According to PBE, the (100) surface of Sc4AlN5 in C2/m (9.1 Å film) has a WF of 3.36 eV.